First-principles data

crystal	symmetry	functional	volume [Å³ per atom]
Al5Ti3Li2	P4/mmm	DFT-r2SCAN	16
Ra2Tl2O5	Ima2	DFT-r2SCAN	19
Nb3S7	P-3	DFT-r2SCAN	22
FeBaRaTeO6	Cccm	r2SCAN+U	14
Li2BaTe2	I4/mmm	r2SCAN+rVV10	28
Li3FeO6	R-3	r2SCAN+U	10
MnIrSi	P-62m	DFT-r2SCAN	14
ScCsTe2	I-42d	HSEsol	44
Hg3Ba2O4I2	C2/m	DFT-r2SCAN	25
Li3Si	C2/m	DFT-PBE	16
CeBa3Se7	Imm2	r2SCAN+rVV10	31
Y7Rh3	P63mc	DFT-PBE	26
K3Pt4In2	Imma	DFT-r2SCAN	22
CrKCs2Br6	P21/c	DFT-PBE	37
HeCoF3	I4/mcm	r2SCAN+U	11
AlRu2Pa	Fm-3m	DFT-r2SCAN	17